Simulation summary

| compound | space group | case | method | remark | ⟨σ∥⟩ (tension positive) [GPa] |
|---|---|---|---|---|---|
| rock-salt germanium telluride | - | -3% biaxial strain in the (001) plane | GGA-PBE | - | -5.115 |
| rutile SnO2 | P42/mnm | +2% biaxial strain in the (001) plane | DFT-LDA | - | 5.879 |
| 2H delafossite copper aluminum oxide | - | +1% biaxial strain in the (0001) plane | GGA-PBEsol | doubtful | 3.364 |
| KCdSb | P4/nmm | +3% biaxial strain in the (001) plane, other dimensions held | GGA-PBEsol | - | 1.647 |
| cubic FePb2TaO6 | Fm-3m | +2% biaxial strain in the (111) plane, other dimensions held | GGA-PBEsol | - | 7.305 |
| WMoO6 | Pmm2 | +2% biaxial strain in the (010) plane, other dimensions held | GGA-PBEsol | - | 6.999 |
| orthorhombic W3MoO12 | Pmm2 | -3% biaxial strain in the (001) plane | GGA-PBEsol | - | -12.37 |
| rhombohedral La2FeAlO6 | R-3 | -1.6% biaxial strain in the (0001) plane | GGA-PBEsol | - | -6.039 |